monoclinic HfO2 in P21/c, monoclinic, complex of a Cu interstitial defect and a Si atom occupying a Hf lattice site, defect charge of +1 | DFT (r2SCAN) | net Bader charge of one oxygen atom located 3.9 Å from the centre of the defect -1.36 e
indium gallium oxide (amorphous, 1 In per 2 Ga), O atom (bonded to 4 In; 3.52 Å from the defect) at an O vacancy (charge +2; the missing O was bonded to 1 In and 2 Ga; nearest metals Ga at 2.1 Å, Ga at 2.4 Å, Ga at 2.8 Å, In at 3.2 Å and Ga at 3.4 Å) | HSE06 on r2SCAN geometries (remark: such values missed their lab check; a learned potential made the glass; includes a lasting rearrangement of the glass) | NQCC C_Q for ¹⁷O 2.43 MHz
Co(CO)3(NO)(a) → Co(CO)3(a) + NO(a) on Si-terminated CoSi2(111) with 5.4 adsorbed CH3 per nm², A = 1.12 nm² | optB88-vdW//rev-vdW-DF2 (remark: the same calculation in rev-vdW-DF2 missed its lab check on clean surfaces' barriers; the surface itself rearranges; any barrier to entering the layer is left out) | TS energy vs. gas-phase reactant -0.73 eV
the reaction Ir(CH2CHCH2)3(g) → Ir(s) + 2 CH2CCH2(g) + 3/2 C2H2(g) + 2 H2(g) | RPBE//rev-vdW-DF2 (remark: this method missed its lab check, putting depositions too far uphill) | E_elec(products) − E_elec(reactants) 4.74 eV | Gibbs reaction energy at 200 °C, all gases at 1 bar each 0.73 eV | Gibbs reaction energy at 300 °C, all gases at 1 bar each 0.03 eV | Gibbs reaction energy at 400 °C, all gases at 1 bar each -0.66 eV
bare (100)-oriented copper surface, N atom (in C6H18N3Sn; bonded to 2 C and Sn; one of 2 alike) of reacted Sn(NMe2)4 (split into C6H18N3Sn (on Cu) and C2H6N (on Cu)), adsorbed at a surface density of 0.99 × 10¹⁴ per cm² | RPBE ΔSCF on r2SCAN+rVV10 geometries (remark: not checked against measurements; other products may be lower) | vacuum-referenced N 1s binding-energy shift (using the adsorbate-free surface work function) relative to N bonded to 2 C and Sn in gaseous Sn(NMe2)4 -1.37 eV
gaseous 4-CF3C6H4NH2, name: 4-(trifluoromethyl)aniline | G0W0@ωB97X-D3(BJ)//ωB97X-D3(BJ) | binding energy of occupied level 13, counted from the highest, with levels of like energy grouped 16.3 eV | binding energy of occupied level 14, counted from the highest, with levels of like energy grouped 16.4 eV | binding energy of occupied level 15, counted from the highest, with levels of like energy grouped 17.7 eV | binding energy of occupied level 16, counted from the highest, with levels of like energy grouped 17.7 eV | binding energy of occupied level 17, counted from the highest, with levels of like energy grouped 18.8 eV | binding energy of occupied level 18, counted from the highest, with levels of like energy grouped 19.6 eV
Br-terminated Si(100)-(2×1) (one Br per dimer atom), one impact of a neutral 25 eV Cl atom, perpendicular incidence, target point 0.1 Å from the highest Si, line 0.77 Å from Br lying 2.1 Å above the top and 0.10 Å from Si lying at the top, substrate at 0 K | r2SCAN molecular dynamics (remark: not checked against measurements; one trajectory, not a mean) | final translational energy E_f of scattered Cl 3.14 eV | retained energy fraction of reflected Cl 12.5 % | θ_out of reflected Cl w.r.t. the surface normal 42 degrees | θ_scat of reflected Cl (measured from the incident direction) 138 degrees
the aqueous cleavage of the Al-P bond of AlCl2(H2O)-PH2 (a cluster model of AlP) by water, 3 further explicit waters, in pure water, hydrolysis | r2SCAN-D4/SMD//B3LYP-D4 (remark: this method missed its lab check; includes the metal's uptake of water; the metal may hold too few waters) | ΔG(separated reactants → reactant complex) at 25 °C -15.9 kJ mol⁻¹ | Gibbs energy at 25 °C of the hydrogen-transfer transition state TS1 with respect to the infinitely separated reactants 6.4 kJ mol⁻¹ | Gibbs free energy of the intermediate (bond intact, no new ligand other than water on the metal) relative to the separated reactants at 25 °C -66.2 kJ mol⁻¹ | free energy of the second transition state (Al–P bond breaking) relative to the isolated reactants at 25 °C -65.2 kJ mol⁻¹ | ΔGPC relative to isolated reactants (T = 25 °C) -93.9 kJ mol⁻¹